Calculated properties

Calculations on N substituting for O (next to 4 Ga) in MgGa5O8 (space group F-43m) (6.25% N) with HSE06 hybrid DFT yield a N(E) within ~0.4 eV of EF of 0.041 states/eV per atom. With MVS, we obtain for intermetallic TiCoAl2 (space group P4/mmm, no. 123) a N(E) within ~0.4 eV of EF of 0.752 states/eV per atom. Calculations on D019 WIr3 (space group P63/mmc) with mBEEF yield a N(E) within ~0.4 eV of EF of 0.553 states/eV per atom. Calculations on a Mn dopant on a Rh site (Mn_Rh) in intermetallic ZrRhAu (space group I4mm, no. 107) (1-in-9 replacement) with DFT (PBEsol) yield a N(E) within ~0.4 eV of EF of 0.583 states/eV per atom, a spin polarisation near the Fermi level of -12.37 %, a M_tot per cell of 4.522 μB and a maximum site-projected spin moment of 3.828 μB. With r2SCAN meta-GGA, we obtain for a neutral Ag-on-Nb antisite in a sheet of TaNbAgS4 (28-atom cell) a N(E) within ~0.4 eV of EF of 0.405 states/eV per atom. With rev-vdW-DF2, we obtain for a neutral W-on-Nb antisite (W_Nb) in niobium tungsten sulfide (NbWS4) (space group P1, no. 1) (supercell of 36 atoms) a N(E) within ~0.4 eV of EF of 0.395 states/eV per atom. With r2SCAN meta-GGA, we obtain for a neutral Ni-on-Cu antisite (Ni_Cu) (site 1 of 2) in intermetallic Ni3Cu4 (space group I4/mmm, no. 139) (supercell of 35 atoms) a N(E) within ~0.4 eV of EF of 0.813 states/eV per atom, a spin polarisation near the Fermi level of -41.38 % and a maximum site-projected spin moment of 0.707 μB. Calculations on Cu substituting for Ir in IrIn6 (space group P4/mmm) (1 in 4) with DFT (PBEsol) yield a N(E) within ~0.4 eV of EF of 0.470 states/eV per atom. With DFT-LDA, we obtain for a B dopant on a Si site (B_Si) (next to 3 Ge and 1 Si) in Sn3Ge5Si4 (space group Pm, no. 6) (6.25% B substitution) a N(E) within ~0.4 eV of EF of 0.098 states/eV per atom. Calculations on vanadium boride (V3B4) (space group C2/m, no. 12) with r2SCAN meta-GGA yield a N(E) within ~0.4 eV of EF of 0.379 states/eV per atom. Calculations on intermetallic RuNiCu4 (space group P4/mmm, no. 123) with DFT (PBEsol) yield a N(E) within ~0.4 eV of EF of 0.822 states/eV per atom. With DFT (PBEsol), we obtain for Re substituting for Sn (6-fold site) in Pt2Sn3 (space group P63/mmc) (4.17% Re) a N(E) within ~0.4 eV of EF of 0.337 states/eV per atom, a spin polarisation near the Fermi level of 0.06 %, a M_tot per cell of 0.957 μB and a maximum site-projected spin moment of 0.899 μB.